Computed values

1. 4H-SiC [P63mc], O on C's site, 4H polytype, hexagonal (h) C site, charge +2: HSE06 hybrid DFT on-site spring constant k_min of oxygen in the most compliant direction 8.7 eV/Å², on-site IFC of O (intermediate axis) 9.0 eV/Å², on-site IFC of O (stiffest axis) 9.0 eV/Å²